LAK on r2SCAN geometries predicts that an O atom (bonded to 4 Zn; 3.66 Å from the defect) at interstitial H (charge -1; as a hydroxyl; nearest metals Zn at 2.4 Å, Zn at 2.6 Å, Zn at 2.7 Å, Zn at 2.7 Å and Zn at 2.9 Å) in amorphous InZnO_x (In/Zn = 1/1) (remark: such values missed their lab check; a learned potential made the glass; it may ionize in a larger cell; metals trap two of the electrons, and in HSE06 such forms are almost never as stable as charge +1; includes a lasting rearrangement of the glass) has a quadrupole coupling C_Q of ¹⁷O of -1.60 MHz. LAK on r2SCAN geometries gives an O atom (bonded to 1 In, 1 Ga and 1 Zn; 2.59 Å from the defect) at an O vacancy holding one H (charge +1; as H on metal; the missing O was bonded to 1 Ga and 2 Zn; nearest metals Ga at 1.9 Å, Zn at 2.1 Å, Zn at 2.2 Å, Zn at 3.0 Å and Ga at 3.0 Å) in low-density amorphous structure of InGaZnO$_{4}$ at 5.24 grams per cubic centimetre (remark: such values missed their lab check; a learned potential made the glass; includes a lasting rearrangement of the glass) a quadrupole coupling C_Q of ¹⁷O of 4.42 MHz. LAK on r2SCAN geometries predicts that an O atom (bonded to 1 In and 2 Ga; 3.11 Å from the defect) at an O vacancy (charge 0; the missing O was bonded to 1 In and 2 Ga; nearest metals Ga at 1.3 Å, Ga at 1.7 Å, In at 2.5 Å, Ga at 3.1 Å and Ga at 3.4 Å) in a-InGaZnO (In:Ga:Zn = 1:4:1) (remark: such values missed their lab check; a learned potential made the glass) has a quadrupole coupling C_Q of ¹⁷O of 5.54 MHz. DFT (r2SCAN) predicts that an O atom (bonded to 2 In and 2 Zn at 1.90 to 2.18 Å) in amorphous InZnO_x (In/Zn = 1/3) (pristine structure from quench run 3) (remark: such values missed their lab check; a learned potential made the glass; the sign means little, as η is near 1) has a quadrupole coupling C_Q of ¹⁷O of 1.97 MHz and a field-gradient asymmetry η of 0.97. HSE06 on r2SCAN geometries gives an O atom (bonded to 3 In; 2.59 Å from the defect) at interstitial H (charge -1; as a hydroxyl; nearest metals In at 2.4 Å, In at 2.5 Å, In at 2.6 Å, Ga at 2.9 Å and In at 2.9 Å) in amorphous InGaO_x (In/Ga = 3/1) (remark: such values missed their lab check; a learned potential made the glass; it may ionize in a larger cell; metals trap two of the electrons, and in HSE06 such forms are almost never as stable as charge +1) a quadrupole coupling C_Q of ¹⁷O of 4.79 MHz. DFT (r2SCAN) gives an O atom (bonded to 3 In and 1 Zn; 3.50 Å from the defect) at an O vacancy holding two H (charge 0; as two H on metals; the missing O was bonded to 2 In and 1 Zn; nearest metals In at 2.1 Å, In at 2.1 Å, Zn at 2.2 Å, In at 3.2 Å and Zn at 3.2 Å) in a-InGaZnO (In:Ga:Zn = 5:1:3) (remark: such values missed their lab check; a learned potential made the glass) a quadrupole coupling C_Q of ¹⁷O of -0.96 MHz and a field-gradient asymmetry η of 0.22. LAK on r2SCAN geometries predicts that an O atom (bonded to 1 In and 3 Zn; 2.38 Å from the defect) at interstitial H (charge +1; as a hydroxyl; nearest metals Ga at 2.4 Å, Zn at 2.5 Å, Zn at 2.8 Å, Zn at 2.9 Å and Zn at 2.9 Å) in a-InGaZnO (In:Ga:Zn = 1:3:2) (remark: such values missed their lab check; a learned potential made the glass; the sign means little, as η is near 1) has a quadrupole coupling C_Q of ¹⁷O of -1.68 MHz. LAK on r2SCAN geometries predicts that an O atom (bonded to 1 In, 1 Ga and 2 Zn; to 2 In and 2 Zn without the defect; 3.72 Å from the defect) at an O vacancy (charge +2; the missing O was bonded to 2 In and 2 Zn; nearest metals In at 2.0 Å, Zn at 2.4 Å, In at 2.5 Å, Zn at 3.2 Å and Zn at 3.3 Å) in a-InGaZnO (In:Ga:Zn = 1:1:2) (remark: such values missed their lab check; a learned potential made the glass; includes a lasting rearrangement of the glass) has a quadrupole coupling C_Q of ¹⁷O of 2.55 MHz. HSE06 on r2SCAN geometries predicts that an O atom (bonded to 1 In and 3 Zn; 3.82 Å from the defect) at an O vacancy holding one H (charge +1; as H on metal; the missing O was bonded to 4 In; nearest metals In at 1.9 Å, In at 2.3 Å, In at 2.3 Å, In at 2.4 Å and In at 3.8 Å) in a-InGaZnO (In:Ga:Zn = 5:1:6) (remark: such values missed their lab check; a learned potential made the glass) has a quadrupole coupling C_Q of ¹⁷O of -2.20 MHz. LAK on r2SCAN geometries predicts that an O atom (bonded to 1 In, 1 Ga and 1 Zn; 3.60 Å from the defect) at an O vacancy holding one H (charge +1; as H on metal; the missing O was bonded to 2 In and 1 Zn; nearest metals In at 1.9 Å, Zn at 2.3 Å, In at 2.6 Å, Ga at 2.9 Å and Ga at 3.3 Å) in a-InGaZnO (In:Ga:Zn = 3:2:1) (remark: such values missed their lab check; a learned potential made the glass; includes a lasting rearrangement of the glass) has a quadrupole coupling C_Q of ¹⁷O of 3.55 MHz. DFT (r2SCAN) gives an O atom (bonded to 4 In; 3.88 Å from the defect) at interstitial H (charge -1; as a hydroxyl; nearest metals In at 2.5 Å, Zn at 2.5 Å, In at 2.6 Å, In at 2.6 Å and Zn at 2.7 Å) in a-InGaZnO (In:Ga:Zn = 2:1:1) (remark: such values missed their lab check; a learned potential made the glass; metals trap two of the electrons, and in HSE06 such forms are almost never as stable as charge +1) a quadrupole coupling C_Q of ¹⁷O of -1.93 MHz and a field-gradient asymmetry η of 0.22. HSE06 on r2SCAN geometries gives an O atom (neighbours Ga at 1.86 Å (which has 4 O), Ga at 1.94 Å (6 O), Zn at 1.98 Å (4 O), In at 2.40 Å (6 O); 3.49 Å from the defect) at interstitial H (charge -1; as H on metal; nearest metals Zn at 1.7 Å, In at 2.0 Å, Ga at 2.5 Å, Zn at 3.0 Å and In at 3.1 Å) in a-InGaZnO (In:Ga:Zn = 4:2:3) (remark: such values missed their lab check; a learned potential made the glass; usually not the lowest form at this charge; includes a lasting rearrangement of the glass) a quadrupole coupling C_Q of ¹⁷O of -2.47 MHz and a field-gradient asymmetry η of 0.76. LAK on r2SCAN geometries gives an O atom (bonded to 2 Ga and 1 Zn; 3.12 Å from the defect) at an O vacancy (charge +2; the missing O was bonded to 3 Ga and 1 Zn; nearest metals Ga at 1.9 Å, Zn at 2.4 Å, Ga at 2.4 Å, Ga at 2.5 Å and Ga at 3.2 Å) in amorphous GaZnO_x (Ga/Zn = 5/1) (remark: such values missed their lab check; a learned potential made the glass) a quadrupole coupling C_Q of ¹⁷O of 4.98 MHz. LAK on r2SCAN geometries gives an O atom (bonded to 2 In and 1 Ga; 2.93 Å from the defect) at interstitial H (charge -1; as a hydroxyl; nearest metals Ga at 2.3 Å, In at 2.5 Å, In at 2.7 Å, In at 2.7 Å and In at 2.9 Å) in amorphous InGaO_x (In/Ga = 1/1) (remark: such values missed their lab check; a learned potential made the glass; metals trap two of the electrons, and in HSE06 such forms are almost never as stable as charge +1) a quadrupole coupling C_Q of ¹⁷O of 5.32 MHz. DFT (r2SCAN) predicts that an O atom (bonded to 3 In; 3.29 Å from the defect) at an O vacancy (charge +2; the missing O was bonded to 2 In, 1 Ga and 1 Zn; nearest metals Ga at 1.7 Å, Zn at 2.1 Å, In at 2.4 Å, In at 2.5 Å and In at 3.5 Å) in a-InGaZnO (In:Ga:Zn = 2:3:1) (remark: such values missed their lab check; a learned potential made the glass; includes a lasting rearrangement of the glass) has a quadrupole coupling C_Q of ¹⁷O of -4.56 MHz and a field-gradient asymmetry η of 0.56. DFT (r2SCAN) gives an O atom (bonded to 3 In and 1 Zn at 1.94 to 2.14 Å) in amorphous InZnO_x (In/Zn = 2/1) (pristine structure from quench run 2) (remark: such values missed their lab check; a learned potential made the glass) a quadrupole coupling C_Q of ¹⁷O of -1.16 MHz and a field-gradient asymmetry η of 0.23. HSE06 on r2SCAN geometries predicts that an O atom (neighbours Ga at 1.94 Å (which has 4 O), In at 2.07 Å (5 O), In at 2.24 Å (5 O), In at 2.39 Å (6 O); 2.27 Å from the defect) at an O vacancy holding one H (charge +1; as H on metal; the missing O was bonded to 2 In and 1 Ga; nearest metals Ga at 1.6 Å, In at 2.2 Å, In at 2.6 Å, In at 3.2 Å and In at 3.6 Å) in a-InGaZnO (In:Ga:Zn = 3:1:1) (remark: such values missed their lab check; a learned potential made the glass) has a quadrupole coupling C_Q of ¹⁷O of 2.56 MHz and a field-gradient asymmetry η of 0.55. LAK on r2SCAN geometries gives an O atom (bonded to 2 In and 1 Ga; 3.10 Å from the defect) at an O vacancy holding one H (charge +1; as H on metal; the missing O was bonded to 3 In; nearest metals In at 1.8 Å, In at 2.2 Å, In at 2.3 Å, In at 3.2 Å and In at 3.6 Å) in a-InGaZnO (In:Ga:Zn = 10:1:1) (remark: such values missed their lab check; a learned potential made the glass) a quadrupole coupling C_Q of ¹⁷O of 4.14 MHz. DFT (r2SCAN) predicts that an O atom (bonded to 3 Ga; to 4 Ga without the defect; 3.26 Å from the defect) at an O vacancy (charge +2; the missing O was bonded to 3 Ga; nearest metals Ga at 2.2 Å, Ga at 2.4 Å, Ga at 2.7 Å, Ga at 3.4 Å and Ga at 3.5 Å) in Ga$_{2}$O$_{3}$ with an amorphous structure (remark: such values missed their lab check; a learned potential made the glass) has a quadrupole coupling C_Q of ¹⁷O of 3.72 MHz and a field-gradient asymmetry η of 0.88. HSE06 on r2SCAN geometries gives an O atom (bonded to 1 In and 3 Zn at 1.94 to 2.17 Å) (the higher in coupling of 2 such) in amorphous InZnO_x (In/Zn = 1/5) (pristine structure from quench run 1) (remark: such values missed their lab check; a learned potential made the glass) a quadrupole coupling C_Q of ¹⁷O of 2.78 MHz. LAK on r2SCAN geometries gives an O atom (bonded to 1 In and 2 Zn at 1.82 to 2.09 Å) in amorphous In-Ga-Zn oxide (In:Ga:Zn = 2:1:2) (defect-free, quenched sample 2) (remark: such values missed their lab check; a learned potential made the glass) a quadrupole coupling C_Q of ¹⁷O of 4.79 MHz. DFT (r2SCAN) predicts that an O atom (bonded to 1 Ga and 3 Zn; 3.25 Å from the defect) at an O vacancy (charge 0; the missing O was bonded to 2 Ga and 1 Zn; nearest metals Ga at 1.6 Å, Ga at 1.6 Å, Zn at 2.9 Å, Zn at 3.4 Å and Zn at 3.4 Å) in amorphous GaZnO_x (Ga/Zn = 1/2) (remark: such values missed their lab check; a learned potential made the glass; includes a lasting rearrangement of the glass) has a quadrupole coupling C_Q of ¹⁷O of 3.07 MHz and a field-gradient asymmetry η of 0.40.